DFT (r2SCAN) predicts that Tb5NiBi2 (Pnma, no. 62) (remark: 4f moments left out) has a net magnetization of 0.1 μB/atom.

r2SCAN+U predicts that orthorhombic perovskite ScCrO3 has a net magnetization of 0.0 μB/atom.

r2SCAN+U gives AlVO4 (Cmcm, no. 63) a net magnetization of 0.0 μB/atom.

DFT (r2SCAN) predicts that Zr3Si4Se (I-4m2, no. 119) has a net magnetization of 0.0 μB/atom.

DFT (r2SCAN) gives NaLiMgSiTe4 (I-4, no. 82) a net magnetization of 0.0 μB/atom.

DFT (r2SCAN) predicts that FeSb2 (Pnnm, no. 58) has a net magnetization of 0.0 μB/atom.

r2SCAN+rVV10 gives Cs2KLi2SiSe2 (P-42m, no. 111) a net magnetization of 0.0 μB/atom.

hybrid DFT (HSE06) gives MgZnSi2N4 (P21, no. 4) a net magnetization of 0.0 μB/atom.

r2SCAN+rVV10 predicts that CuIn31P31I (R3m) has a net magnetization of 0.0 μB/atom.

DFT (r2SCAN) gives CsCuHfSe2S (Cmcm, no. 63) a net magnetization of 0.0 μB/atom.

DFT (r2SCAN) gives YCu6Al6 (Immm, no. 71) a net magnetization of 0.0 μB/atom.

DFT (r2SCAN) gives PtGa (Pnma, no. 62) a net magnetization of 0.0 μB/atom.